Q: What does HSE06 hybrid DFT give for V4NiPd (Cmmm, no. 65)?
A: The D(E) averaged from about 0.2 eV below to about 0.2 eV above EF is 0.653 states/eV per atom.

Task: estimate the DFT (PBEsol) result for Ti3VCN (Imm2, no. 44).
Answer: D(E) averaged from about 0.2 eV below to about 0.2 eV above EF 0.495 states/eV per atom, GH 109.1 GPa, polycrystalline Young's modulus (Hill) 274.6 GPa, orientationally averaged unscreened plasma frequency 2.404 eV, (ρλ)_avg over directions 22.30 10⁻¹⁶ Ω m² and Poisson's ratio (Hill) 0.258

Task: estimate the DFT (PBEsol) result for NbVN2 (P3m1, no. 156).
Answer: D(E) averaged from about 0.2 eV below to about 0.2 eV above EF 0.527 states/eV per atom, ⟨vF⟩ 2.751 10⁵ m/s, GH 40.55 GPa, polycrystalline Young's modulus (Hill) 115.3 GPa, elastic constant C11 270.3 GPa and elastic constant C12 207.5 GPa

Q: What does DFT (PBEsol) give for YCuAu2 (I4/mmm)?
A: The D(E) averaged from about 0.2 eV below to about 0.2 eV above EF is 0.486 states/eV per atom, the ⟨vF⟩ is 7.407 10⁵ m/s, the orientationally averaged unscreened plasma frequency is 6.675 eV and the (ρλ)_avg over directions is 9.080 10⁻¹⁶ Ω m².